Computed values

We ran r2SCAN, against HSE06's band edges on Ge<sub>P</sub> in wurtzite-derived Mg<sub>2</sub>PN<sub>3</sub> and found that its acceptor transition level relative to the valence band maximum is 0.65 eV and its depth of the defect's deepest level from the nearer band edge is 0.65 eV.

We ran r2SCAN+rVV10, against HSE06's band edges on Sb<sub>S</sub> in Cd<sub>5</sub>Se<sub>4</sub>S (P3m1) and found that its acceptor transition level relative to the valence band maximum is 0.82 eV, its depth of the defect's deepest level from the nearer band edge is 0.75 eV, its defect luminescence band maximum is 0.43 eV and its classical energy barrier to non-radiative capture at the defect is 0.15 eV.

We ran r2SCAN, against HSE06's band edges on Kr<sub>i</sub> in orthorhombic Y<sub>2</sub>TiO<sub>5</sub> (Pnma) and found that its acceptor transition level relative to the valence band maximum is 4.43 eV and its depth of the defect's deepest level from the nearer band edge is 0.76 eV.

We ran r2SCAN, against HSE06's band edges on interstitial F in Be2Sn2AsP3 (C2) and found that its acceptor transition level relative to the valence band maximum is 0.43 eV and its depth of the defect's deepest level from the nearer band edge is 0.43 eV.

When Fe on Ge's site in Cu2CdGeSe2S2 (C2) is calculated with r2SCAN, against HSE06's band edges, the acceptor transition level relative to the valence band maximum is 0.07 eV and the depth of the defect's deepest level from the nearer band edge is 0.07 eV.

We ran r2SCAN+rVV10, against HSE06's band edges on Ge<sub>N</sub> in N<sub>2</sub>SeS<sub>2</sub>O<sub>2</sub> (C2/c) and found that its acceptor transition level relative to the valence band maximum is 1.32 eV and its depth of the defect's deepest level from the nearer band edge is 0.99 eV.

We ran r2SCAN, against HSE06's band edges on Cu on Bi's site in LaBiO3 (R3c) and found that its acceptor transition level relative to the valence band maximum is 1.06 eV and its depth of the defect's deepest level from the nearer band edge is 1.72 eV.

We ran r2SCAN, against HSE06's band edges on F<sub>i</sub> in Lu<sub>2</sub>O<sub>2</sub>(O<sub>2</sub>) (C2/m) and found that its acceptor transition level relative to the valence band maximum is 0.98 eV and its depth of the defect's deepest level from the nearer band edge is 0.98 eV.